Computed values

| Compound | Space group | Functional | Remark | Largest atom-resolved magnetic moment [μB] | Saturation magnetization [T] | Magnitude of the spin polarization at the Fermi level [%] | Energy of the lowest non-ferromagnetic order relative to the ferromagnetic state [meV per magnetic atom] |
|---|---|---|---|---|---|---|---|
| Fe<sub>5</sub>Al<sub>4</sub>Si | P4/mmm, tetragonal | revTPSS | the magnetic order is undecided | 0.72 | 0.25 | 71 | 3 |